First-principles data

- a-Al2O3 with a surface OH coverage of 7.2 per nm², reaction O-H* + MoF6 → O-MoF5* + HF at a full inhibitor layer of ethanol (bound by EtOH + OH* → C2H5O* + H2O; 5.4 per nm²), 1.11 nm² supercell: HSE06-D3(BJ)//r2SCAN+rVV10 (remark: not checked against measurements; from a constrained structure, not a true saddle; one patch of a glass that a learned potential made; the slab has a lower form) inhibitor-induced shift in transition-state energy (inhibited minus uninhibited surface, each at its best site) 0.73 eV
- Mo native oxide, modeled as a-MoO3 with 4.1 OH/nm², reaction Hf(NMe2)4 → Hf(NMe2)3* + NMe2* (Hf(NMe2)4 = tetrakis(dimethylamido)hafnium) at a full inhibitor layer of acetic acid (bound by AcOH + OH* → C2H3O2* + H2O; 4.1 per nm²), less one molecule per cell,, 1.46 nm² supercell: HSE06-D3(BJ)//r2SCAN+rVV10 (remark: not checked against measurements; a structure isn't fully relaxed; from a constrained structure, not a true saddle; one patch of a glass that a learned potential made; the reference layer relaxed to a lower form) inhibitor-induced shift in transition-state energy (inhibited minus uninhibited surface, each at its best site) -0.56 eV